Crystal & System & Theory & Remark & Quadrupole coupling C_Q of ¹¹⁵In [MHz] \\
\hline
amorphous In-Zn oxide (In:Zn = 1:2) & In atom (bonded to 6 O; 3.71 Å from the defect) at an O vacancy holding two H (charge 0; as two H on metals; the missing O was bonded to 4 In; nearest metals In at 2.3 Å, In at 2.6 Å, In at 2.6 Å, In at 2.8 Å and Zn at 3.0 Å) & LAK on r²SCAN geometries & such values missed their lab check, which had only other elements; a learned potential made the glass & 97 \\